Simulation summary

With DFT (PBE), we obtain for monoclinic SnPbSi6C4Ge4 in Pm, No. 6 (remark: doubtful: the cell and its end members may not have kept one structure) an energy of mixing from SnSi3C2Ge2 and PbSi3C2Ge2 in the Pm structure of 42.00 meV/atom.